Computed values

With HSE06 on r2SCAN geometries, we obtain for a Ga atom (bonded to 5 O at 1.83 to 2.06 Å) in low-density a-InGaZnO₄ model with ρ = 5.53 g·cm⁻³ (no defects, quench #6) (remark: such values missed their lab check; a learned potential made the glass) a nuclear quadrupole coupling constant C_Q of ⁷¹Ga of -17.2 MHz.